| Compound | Space group | Case | Functional | Remark | Result | observed |
|---|---|---|---|---|---|---|
| HfSiC2 | P3m1 | - | GGA-PBEsol | - | lattice parameter along the a axis 3.296 angstrom; lattice parameter c 16.50 angstrom | - |
| TiCu2Al | P4mm | - | GGA-PBE | - | lattice parameter along the a axis 2.939 angstrom; lattice parameter c 6.458 angstrom; ρ 6.011 g/cm³; ⟨dNN⟩ 2.566 angstrom; minimum nearest-neighbour distance 2.518 angstrom | - |
| InGa2Sb3 | Imm2 | - | PET-MAD-S 1.6 (machine-learned potential) | - | G_VRH 25.57 GPa; VRH-averaged elastic modulus E 64.56 GPa; polycrystalline Poisson's ratio ν (Hill average) 0.262; calculated Vickers hardness (empirical relation) 3.862 GPa; vL (polycrystal) 3.778 km s⁻¹; polycrystalline shear wave velocity 2.145 km s⁻¹ | - |
| rutile IrO2 | - | nitrogen-for-oxygen substitution, 1 in 16 | GGA-PBE | - | substitution energy 1.58 eV | - |
| (100) CuNi surface | C2/m | 4.0 Å film | GGA-PBEsol | - | magnetization M 0.13 μB per atom | - |
| TaTiC2 | Pmmn | vanadium-for-titanium substitution, 1 in 8 | r²SCAN | - | lattice parameter along the a axis 3.108 angstrom; b 4.393 angstrom; lattice parameter c 6.205 angstrom; average distance from the impurity site to the 6 nearest atoms 2.183 angstrom; ΔV_atom/V_atom -0.586 % | - |
| Mg3Cd | Pm-3m | (111) surface, 7.5 Å film | r²SCAN | - | WF 3.96 eV | - |
| InSb | - | - | r²SCAN | doubtful: it includes the strain energy of another functional's geometry | E_form -0.23 eV per atom | formation enthalpy -30.5 kJ/mol (cubic, 298 K) |
| Zn6S3SeTe2 | P3m1 | - | GGA-PBE | - | lattice parameter along the a axis 4.057 angstrom; lattice parameter c 19.91 angstrom | - |
| Ti5NiBPbSi | Pm | - | GGA-PBE | - | calculated band gap 0.00 eV | - |
| Mg2CdSe2S | Cmc21 | As substituting for Se, 25% As | r²SCAN | - | lattice parameter along the a axis 12.76 angstrom; b 7.297 angstrom; lattice parameter c 6.703 angstrom; average distance from the impurity site to the 4 nearest atoms 2.623 angstrom; ΔV_atom/V_atom 0.426 % | - |
| Sn2Zr2S7Se | P3m1 | - | PBE+D3(BJ) | doubtful | ε∞ (isotropic average) 9.553; orientationally averaged refractive index in the long-wavelength limit 3.091 | - |